1. hexagonal La2O3 [P-3m1, #164], Zr_La center, 1/12 substitution: rVV10 (remark: doubtful: it includes the strain energy of another functional's geometry) ΔE_sub 2.10 eV
2. Al2Ga4As5Sb [Pm, #6], Te_Sb center, 1/4 substitution: PBEsol (remark: doubtful) ΔE_sub -0.24 eV
3. NbTiBa2O6 [Cmmm, #65], F_O center (next to 2 Ti), 1/18 substitution: r2SCAN+D3(BJ) (remark: doubtful: it includes the strain energy of another functional's geometry) ΔE_sub -0.29 eV
4. AlGa3N3As [P3m1, #156], C_N center (site 3 of 3), 1/12 substitution: SevenNet-l3i5 (machine-learned potential) ΔE_sub 1.11 eV
5. Al3Ag [Cmmm, #65], Pb_Al center (next to 4 Ag and 8 Al), 1/24 substitution: PBEsol ΔE_sub 1.16 eV
6. TaCu2LaBa2O8 [P4/mmm, #123], Ga_Cu center, 1/4 substitution: PBEsol ΔE_sub -2.55 eV
7. W2NbTaS8 [Pmm2, #25], Mo_W center (site 2 of 2), 1/4 substitution: PBE+D3(BJ) ΔE_sub -0.16 eV
8. PdPtTe4 [P-3m1, #164], Se_Te center (next to 3 Pt), 1/16 substitution: PET-OMAD-S (machine-learned potential) ΔE_sub 0.12 eV
9. NaCuSe [P4/nmm], Co substituting for Cu, 1 in 8: PBEsol ΔE_sub 1.24 eV
10. GaSb [P3m1, #156], Cd_Ga center, 1/18 substitution: PET-OMAD-S (machine-learned potential) ΔE_sub 0.57 eV
11. Te [C2, #5], Sb_Te center (site 2 of 2), +1.5% biaxial strain in the (11-20) plane, 1/24 doping: PBE+D3(BJ) ΔE_sub 0.12 eV
12. hausmannite (Mn3O4), Cr_Mn center (site 1 of 2), 1/12 substitution: PBEsol ΔE_sub 0.63 eV
13. PtHfSi [Pnma, #62], Ta_Hf center, 1/8 substitution: MACE-MPA-0 (machine-learned potential) ΔE_sub 1.13 eV
14. SnHfSi2O8 [I-4m2, #119], vanadium replacing Sn, 1/4 substitution: PBE ΔE_sub -1.13 eV
15. Nb2O5 [Pbam], W substituting for Nb, 1 in 8: PBEsol ΔE_sub 2.33 eV
16. orthorhombic ZnSiN2, Ge_Si center, 1/8 substitution: PET-OMat-S (machine-learned potential) ΔE_sub 2.47 eV